WOF3 (space group Cmcm), +2.4% biaxial strain in the (100) plane, other dimensions held; rVV10; lowest optical phonon at the zone centre (negative if imaginary): 93.31 cm⁻¹